Calculated properties

| Formula | Symmetry | System | Functional | Result |
|---|---|---|---|---|
| Ca2Pd3 | P4/mbm, no. 127 | (101) facet, 10.7-Å-thick slab | r²SCAN+SOC | work function φ 2.98 eV |
| Pt5Al | P4/mmm | - | MACE-MPA-0 (machine-learned potential) | formation enthalpy -0.41 eV per atom |